Simulation summary

formula & symmetry & theory & remark & ΔH_mix relative to CaS (Fm-3m) and BaS (Fm-3m) [meV atom⁻¹] \\
\hline
BaCa3S4 & Pm-3m & r2SCAN & doubtful: it includes the strain energy of another functional's geometry & 119.8 \\